(010) BaGa2As2 surface [P2_1/c], 20.2 Å thin film by optB88-vdW -> E_vac − E_VBM 4.24 eV
(100) InAl2P2As surface [Imm2], 8.0 Å thin film by r2SCAN+D3(BJ) -> E_vac − E_VBM 5.70 eV